Calculations on rhombohedral TlIn<sub>2</sub>Ga<sub>2</sub>O<sub>6</sub>(AsO<sub>4</sub>) [R-3] with r2SCAN+rVV10 yield a heat of formation of -1.63 eV/atom. With r²SCAN, we obtain for MgZnGeSeBrCl3 [Pm] a heat of formation of -1.30 eV/atom. With HSE06+D3, we obtain for Na3LiBe4Sb4 [P-3m1] a heat of formation of -0.26 eV/atom. Calculations on cubic La<sub>4</sub>Te<sub>3</sub> [I-43d] with r2SCAN+rVV10 yield a heat of formation of -1.55 eV/atom.